Ni5Al3 (Cmmm), 0.2 at.% excess Ni, with the a axis shorter than b / PBEsol + dilute-defect thermodynamics (remark: the same calculation in r2SCAN missed its lab check on diffusion in compounds; a lower path may exist; a lower form of the defect may exist) / effective activation energy for diffusion along a via the Ni antisite-vacancy pair at 300 °C (formation + migration): 3.36 eV